According to r2SCAN+rVV10 shifted to the HSE06 gap, C14H14O2 in P-1 has a refractive index in the long-wavelength limit of 1.75, an ε_inf of 3.05, an optical constant n at 589 nm of 1.78, a double refraction at long wavelengths of 0.319, a refractive-index anisotropy at 589 nm of 0.357 and an Abbe number (νd) of 29. At the DFT-r2SCAN level, InAuS2 in P63/mmc shows an effective mass of conduction electrons within the a–b plane of 0.28 mₑ and a c-axis electron effective mass of 0.16 mₑ.